First-principles data

We ran PET-MAD-S 1.6 (machine-learned potential) on tetragonal HfTeF2 (P4/mmm, tetragonal) (+2% (001) biaxial strain) (remark: without LO-TO splitting) and found that its top zone-centre optical mode is 312 cm⁻¹. When tetragonal NdY2O4Cl (P4/mmm, tetragonal) is calculated with SevenNet-0 (machine-learned potential) (remark: without LO-TO splitting), the top zone-centre optical mode is 520 cm⁻¹.